First-principles data

We ran rMS-RPBEl on Sb on the Si site (Sb_Si) in Cr2La2CSi2 (I4/mmm) (10% Sb) and found that its density of states within about 0.4 eV of the Fermi level is 0.740 states/eV per atom. We ran HSE on Be substituting for Zn in Zn2SiO4 (I-42d) (1 in 8) and found that its calculated widest gap near the Fermi level is 4.794 eV and its calculated gap between filled and empty levels is 4.794 eV. As measured, undoped Zn2SiO4 (willemite, R-3) has a band gap of 5.4 eV. We ran HSEsol on the (110) W8V surface (I4/mmm) (19.9 Å film) (remark: doubtful) and found that its density of states within about 0.2 eV of the Fermi level is 0.443 states/eV per atom. When the (11-20) surface of V2O3 (R-3) (7.2 Å film) is calculated with r²SCAN (remark: doubtful), the electron affinity is 4.20 eV. When Pb3S2Se (C2/c) is calculated with PET-MAD-S 1.6 (machine-learned potential), the bulk modulus is 53 GPa. We ran WC on the (11-20) AuMn2N surface (R-3m) (8.6 Å film) (remark: doubtful: it includes the strain energy of another functional's geometry) and found that its surface energy is 2.03 J/m2. When the (001) surface of YGaF6 (Fm-3m) (16.2 Å film) is calculated with HSE, the calculated smallest direct gap is 7.322 eV. We ran AM05 on GaCo6Ta (P4/mmm) and found that its net moment is 0.67 μB/atom.